Calculated properties

| formula | space group | case | functional | ΔE_f [eV per atom] | experimental value |
|---|---|---|---|---|---|
| Pt0.762W0.238Se2 | P-3m1 | random alloy | r²SCAN+rVV10 | -0.4 | - |
| La16Ni8O33 | I-4 | - | DFT-r2SCAN | -2.9 | - |
| Ni1.5Rh0.5Ge | Pnma | random alloy | DFT-r2SCAN | -0.3 | - |
| (GaxLu1−x)2O3 (x = 0.9375) | No. 12 | disordered solid solution | DFT-r2SCAN | -2.2 | - |
| GexCd1−xTe (x = 0.622) | No. 160 | disordered solid solution | r²SCAN+rVV10 | -0.2 | - |
| GaxMo1−xP (x = 0.75) | No. 216 | disordered solid solution | DFT-r2SCAN | -0.3 | - |
| double perovskite Ba2MgMoO6 | - | - | DFT-r2SCAN | -2.9 | - |
| Bi6TeO12 | No. 148 | - | r²SCAN+rVV10 | -1.3 | - |
| LaTa3O9 | Pnma | - | DFT-r2SCAN | -3.3 | - |
| GdTixFe1−xO3 (x = 0.25) | No. 62 | disordered solid solution | r²SCAN+U | -3.0 | - |
| Ta2Se3S | P-1 | - | r²SCAN+rVV10 | -1.0 | - |
| VxRu1−xO2 (x = 0.5) | No. 51 | disordered solid solution | r²SCAN+U | -1.9 | - |
| SrTeO3·H2O | No. 14 | - | r²SCAN+rVV10 | -1.8 | - |
| CdP2 | Pna21 | - | DFT-r2SCAN | -0.2 | - |
| B0.933In0.067P | P63mc | random alloy | DFT-r2SCAN | -0.3 | - |
| B2S3 | No. 167 | - | r²SCAN+rVV10 | -0.4 | B2S3 (phase not stated): formation enthalpy = -240.6 kJ/mol (298 K) |
| Sc5O7 | No. 12 | - | DFT-r2SCAN | -3.7 | - |
| Sr(VO)2(PO4)2 | Fdd2 | - | r²SCAN+U | -2.7 | - |
| Cu2Hg0.25Co0.75GeS4 | No. 121 | disordered solid solution | DFT-r2SCAN | -0.4 | - |
| Ta3NbS8 | R-3m | - | r²SCAN+rVV10 | -1.2 | - |
| ordered In0.75Al0.25As | No. 215 | - | r²SCAN+rVV10 | -0.4 | - |
| SrAgTeF | No. 129 | - | DFT-r2SCAN | -2.2 | - |
| YxBi1−xF3 (x = 0.5) | No. 62 | disordered solid solution | DFT-r2SCAN | -3.5 | - |
| BaxSr1−xCu2O2 (x = 0.5) | No. 141 | disordered solid solution | DFT-r2SCAN | -1.5 | - |
| ZnZrO3 | R-3c | - | DFT-r2SCAN | -2.8 | - |
| GaP1−xNx (x = 0.031) | No. 216 | disordered solid solution | DFT-r2SCAN | -0.5 | - |
| FexPb1−xPt3 (x = 0.25) | No. 221 | disordered solid solution | DFT-r2SCAN | -0.1 | - |
| Sc0.733Hf0.267Ru | Pm-3m | random alloy | DFT-r2SCAN | -0.7 | - |
| RbAg3S2 | No. 12 | - | DFT-r2SCAN | -0.5 | - |
| BaSn0.2Zr0.8(PO4)2 | No. 12 | disordered solid solution | DFT-r2SCAN | -3.0 | - |
| TaBS | No. 164 | - | r²SCAN+rVV10 | -1.0 | - |
| VSe | No. 194 | - | DFT-r2SCAN | -1.1 | - |